PET-OMat-S (machine-learned potential) run on LiMgBa₆ (space group I4/mmm) finished: lowest zone-center optical phonon frequency (negative if imaginary) = 39.38 1/cm
GGA-PBEsol run on In₂SnGeGa₂Te₆ (space group Amm2) finished: density of states within about 0.4 eV of the Fermi energy = 0.416 states/eV per atom
GGA-PBEsol run on VRb₂Br₅ (space group I4mm), -0.8% uniaxial strain along [001] finished: mean atomic volume = 34.9 Å3/atom
GGA-PBEsol run on tetragonal WO3 (space group P4/ncc), +0.75% uniaxial strain along [001] (remark: doubtful) finished: average electron effective mass = 0.26 m_e; vs lab value: unstrained WO3 (P21/c): electron mass 0.9 m_e (298 K, approximate value)
DFT-LDA run on ReTe₂ (space group P-6m2), on the lattice of WTe2 finished: density of states within about 0.4 eV of the Fermi energy = 0.986 states/eV per atom, DOS spin polarization near EF = 6.00 %
HSE run on RuZr₂Si₃ (space group P6₃/mmc) finished: elastic stiffness c33 = 376.6 GPa, elastic stiffness c44 = 111.3 GPa, νH = 0.268, longitudinal sound velocity vl (polycrystalline) = 6.976 km/s, vt (polycrystal) = 3.926 km/s, θD from elastic constants = 525.8 K
PET-OMat-S (machine-learned potential) run on Al₄CoIr₅ (space group P4/mmm), at 5 GPa finished: mean atomic volume = 13.3 Å3/atom
GGA-PBEsol run on Pt₅Pd₄Co₄ (space group I4/m) finished: mean atomic volume = 13.6 Å3/atom
BEEF-vdW run on Ag₅Mn₃ (space group P2/m) finished: net magnetic moment μ = 0.00 μ_B/atom
HSE run on MgRb₂Br₂Cl₂ (space group I4/mmm), on the lattice of Cs2MgBr2Cl2 finished: average nearest-neighbor distance = 2.882 angstrom, ⟨dNN⟩ (Rb site, 9-fold coordination) = 3.629 angstrom
MEAM (force field) run on NiCo₄Fe₄Mn (space group P4mm), -3% uniaxial strain along [110] finished: strain energy Es = 2.317 meV/atom, σ (uniaxial, tension positive) = -1.922 GPa
PET-OMat-S (machine-learned potential) run on Li₅PTe (space group P4/mmm) finished: mean atomic volume = 17.1 Å3/atom